K2Li2SiO4 (No. 2) / DFT-r2SCAN / electron occupation of the 3p subshell per potassium atom: 5.9 / occupied K 3p band centre relative to the VBM: -12.28 eV / electron occupation of the 3p subshell per silicon atom: 0.9 / occupied Si 3p band centre relative to the VBM: -3.37 eV / electron occupation of the 2p subshell per oxygen atom: 5.3 / occupied O 2p band centre relative to the VBM: -1.83 eV
K2NaH3 (No. 164) / DFT-r2SCAN / electron occupation of the 3p subshell per potassium atom: 6.0 / occupied K 3p band centre relative to the VBM: -12.89 eV / electron occupation of the 1s subshell per hydrogen atom: 1.6 / occupied H 1s band centre relative to the VBM: -0.44 eV
Zr3Fe2Si4 (No. 12) / DFT-r2SCAN / electron occupation of the 4d subshell per zirconium atom: 3.2 / barycentre of the filled part of the Zr 4d band referenced to the Fermi energy: -2.63 eV / electron occupation of the 3d subshell per iron atom: 7.0 / barycentre of the filled part of the Fe 3d band referenced to the Fermi energy: -2.20 eV / electron occupation of the 3p subshell per silicon atom: 3.0 / barycentre of the filled part of the Si 3p band referenced to the Fermi energy: -3.78 eV
Sc4SbP2 (No. 63) / DFT-r2SCAN / electron occupation of the 3d subshell per scandium atom: 1.9 / barycentre of the filled part of the Sc 3d band referenced to the Fermi energy: -2.26 eV / electron occupation of the 5s subshell per antimony atom: 1.6 / barycentre of the filled part of the Sb 5s band referenced to the Fermi energy: -9.76 eV / electron occupation of the 5p subshell per antimony atom: 4.1 / barycentre of the filled part of the Sb 5p band referenced to the Fermi energy: -2.95 eV
LaYNi2Si2 (No. 164) / DFT-r2SCAN / electron occupation of the 5d subshell per lanthanum atom: 2.2 / barycentre of the filled part of the La 5d band referenced to the Fermi energy: -2.22 eV / electron occupation of the 4f subshell per lanthanum atom: 0.2 / barycentre of the filled part of the La 4f band referenced to the Fermi energy: -1.49 eV / electron occupation of the 4d subshell per yttrium atom: 2.0 / barycentre of the filled part of the Y 4d band referenced to the Fermi energy: -2.40 eV
Ba4GaN (No. 12) / r2SCAN+rVV10 / electron occupation of the 5p subshell per barium atom: 6.0 / barycentre of the filled part of the Ba 5p band referenced to the Fermi energy: -14.15 eV / electron occupation of the 4s subshell per gallium atom: 1.5 / barycentre of the filled part of the Ga 4s band referenced to the Fermi energy: -5.78 eV / electron occupation of the 4p subshell per gallium atom: 2.9 / barycentre of the filled part of the Ga 4p band referenced to the Fermi energy: -1.22 eV
Na2AgAsO4 (Pmn21) / DFT-r2SCAN / electron occupation of the 4d subshell per silver atom: 9.9 / occupied Ag 4d band centre relative to the VBM: -1.36 eV / electron occupation of the 4s subshell per arsenic atom: 0.5 / occupied As 4s band centre relative to the VBM: -8.45 eV / electron occupation of the 4p subshell per arsenic atom: 1.2 / occupied As 4p band centre relative to the VBM: -4.98 eV
SrBiGaO5 (No. 15) / DFT-r2SCAN / electron occupation of the 6s subshell per bismuth atom: 1.0 / occupied Bi 6s band centre relative to the VBM: -8.49 eV / electron occupation of the 6p subshell per bismuth atom: 1.1 / occupied Bi 6p band centre relative to the VBM: -3.70 eV / electron occupation of the 4s subshell per gallium atom: 0.5 / occupied Ga 4s band centre relative to the VBM: -5.23 eV
Ba3Ti2TaO9 (No. 164) / r2SCAN+U / electron occupation of the 2p subshell per oxygen atom: 5.0 / barycentre of the filled part of the O 2p band referenced to the Fermi energy: -4.96 eV
LiEuLuS3 (C2/m) / DFT-r2SCAN / electron occupation of the 3p subshell per sulfur atom: 4.8 / barycentre of the filled part of the S 3p band referenced to the Fermi energy: -4.07 eV
CrMnIr6 (No. 187) / DFT-r2SCAN / electron occupation of the 3d subshell per chromium atom: 5.0 / barycentre of the filled part of the Cr 3d band referenced to the Fermi energy: -2.52 eV / electron occupation of the 3d subshell per manganese atom: 5.6 / barycentre of the filled part of the Mn 3d band referenced to the Fermi energy: -2.81 eV / electron occupation of the 5d subshell per iridium atom: 7.9 / barycentre of the filled part of the Ir 5d band referenced to the Fermi energy: -3.82 eV
NiPt2S4 (No. 227) / DFT-r2SCAN / electron occupation of the 3d subshell per nickel atom: 8.8 / occupied Ni 3d band centre relative to the VBM: -1.69 eV / electron occupation of the 5d subshell per platinum atom: 8.3 / occupied Pt 5d band centre relative to the VBM: -4.68 eV / electron occupation of the 3p subshell per sulfur atom: 4.5 / occupied S 3p band centre relative to the VBM: -4.96 eV